Computed values

## Mg4Nb2O9 (P-3c1)
r2SCAN results
average screening-induced shift of the oxygen 1s level: 1.79 eV

## AlVMoO7 (Pnma)
r2SCAN results
average screening-induced shift of the oxygen 1s level: 1.59 eV